Computed values

According to HSE06, F6KNaTi in P312, #149 has a computed band gap of 7.3 eV. At the LDA level, BiIn2Ni4SbTi4 in I-4, #82 shows a computed band gap of 0.4 eV. At the LDA level, HfRu3N4 in Pm-3m shows a computed band gap of 0.0 eV. At the HSE03 level, AgCaCu2Zn2 in P-3m1, #164 shows a computed band gap of 0.0 eV.